hexagonal gallium iodate (#173) was studied in r2SCAN, for one domain at 0 K, where its unsigned longitudinal piezoelectric modulus d in the c direction equals 38.0 pC/N.
Within Boltzmann equation in r2SCAN, with Zn's mass set to 200.6, cubic Zn$_3$BeSe$_4$ (#215) (temperature: 300, mass of: Zn, mass: 200.6) is found to have an average lattice thermal conductivity at 300 K (BTE, r2SCAN) with the atomic mass of one element changed of 8.02 W m-1 K-1, a r2SCAN Boltzmann-transport lattice thermal conductivity κ$_l$ along the best-conducting direction at 300 K after mass substitution on one element of 8.02 W m-1 K-1, a smallest principal component of the lattice thermal conductivity tensor at 300 K from the Boltzmann transport equation with r²SCAN and a modified mass for one element of 8.02 W m-1 K-1, a lattice thermal conductivity anisotropy κ$_{max}$/κ$_{min}$ at 300 K with one element's mass changed (BTE, r2SCAN) of 1.00, an orientationally averaged lattice thermal conductivity κ$_l$ at 300 K with monoisotopic elements and mass substitution on one species (Peierls–Boltzmann equation, r2SCAN) of 8.74 W m-1 K-1 and an average frequency-normalised phonon broadening at 300 K from Boltzmann transport in r2SCAN with a modified mass for one element of 0.79 %.
Within DFT-r2SCAN, monoclinic Ca$_2$LaTaO$_6$ (010) (#7) is found to have an E$_{vac}$ − E$_{VBM}$ of 5.96 eV.
hexagonal Bi$_2$Ge$_3$O$_9$ (#176) (temperature: 300, mass of: Ge, mass: 28.1) was studied in Boltzmann equation in r2SCAN, with Ge's mass set to 28.1, where its relative coherence contribution to the lattice thermal conductivity at 300 K (BTE, r2SCAN, one element's mass changed) equals 34.13 %, its four-phonon contribution to the total scattering rate of heat-carrying phonons at 300 K with one element's mass modified (BTE, r2SCAN) equals 20.4 %, its κ-weighted median phonon MFP at 300 K with mass substitution on one element (Boltzmann transport, r2SCAN meta-GGA) equals 14.3 nm, its κ$_L$ along a at 300 K (BTE, r2SCAN, one element's mass modified) equals 1.08 W m-1 K-1, its r2SCAN lattice thermal conductivity κ$_{lat}$ in the b direction at 300 K from the Boltzmann transport equation with one element's mass altered equals 1.08 W m-1 K-1 and its κ$_L$ along c at 300 K (r2SCAN BTE, mass of one atomic species changed) equals 1.07 W m-1 K-1.
Within DFT-r2SCAN, trigonal Ba$_6$Pt$_2$Zn (#162) is found to have a bulk modulus B$_0$ of 18 GPa.
YWO4 (Cmmm) was studied in HSE06, on the structure from r2SCAN+U, where its optical dielectric constant equals 4.47.
Within DFT-r2SCAN, tetragonal ScHfSb (#139) is found to have a theoretical density of 8.42 g cm⁻³, a signed distance to the hull of all other phases (positive above) of 33 meV per atom, a cohesive energy of 5.05 eV per atom and a density of states at the Fermi level of 0.92 per eV per atom.
monoclinic Zr$_2$FeNi$_6$ (011) (#12) was studied in DFT-r2SCAN, where its workfunction equals 4.10 eV.
hexagonal elpasolite Cs$_2$NaCrF$_6$ was studied in r2SCAN+U, where its theoretical density equals 4.45 g cm⁻³ and its signed distance to the hull of all other phases (positive above) equals -41 meV per atom.
Within DFT-r2SCAN, orthorhombic La$_3$GaSe$_6$ (#36) is found to have a mean atomic volume of 29.7 A^3/atom.
Within r2SCAN+rVV10, trigonal Sc$_2$In$_4$O$_9$ (#165) is found to have a total magnetic moment per atom of 0.00 μB/atom.
Within r2SCAN+U, monoclinic Ca$_2$Mn$_3$O$_8$ (100) (#12) is found to have a surface energy σ of 1.12 J/m².